Simulation summary

amorphous SiO2 with 4.1 OH per nm², reaction O-H* + Ru(tmm)(CO)3 → O-Ru(CO)3(tmm·H)* (Ru(tmm)(CO)3 = tricarbonyl(trimethylenemethane)ruthenium) at a full inhibitor layer of butylphosphonic acid (bound by BuPO3H2 + OH* → PC4H10O3* + H2O; 3.4 per nm²), 1.45 nm² cell by optB88-vdW//r²SCAN+rVV10 (remark: not checked against measurements; a structure isn't fully relaxed; from a constrained structure, not a true saddle; one patch of a glass that a learned potential made; the slab has a lower form) → saddle-point energy relative to the isolated reactants 2.69 eV, ΔE‡ (from the adsorbed state) 3.66 eV, ΔE‡ shift of the TS level by the inhibitor (inhibited − uninhibited, best site on each) 2.79 eV